InMgBa4 (110) surface (No. 123), 9.0 Å thin film
functional: DFT-r2SCAN
surface energy σ: 0.40 J/m2

CuNiZr2 (001) surface (No. 11), 11.9 Å thin film
functional: DFT (LDA)
remark: doubtful: it includes the strain energy of another functional's geometry
surface energy σ: 2.28 J/m2